When VTiO₄ (I-4m2) (under biaxial strain of +1.5% in the (110) plane) is calculated with GGA-PBEsol, the V/N is 11.1 Å^3/atom.
When SnHfZrPb₃O₉ (Pm) is calculated with GGA-PBEsol, the V/N is 14.1 Å^3/atom.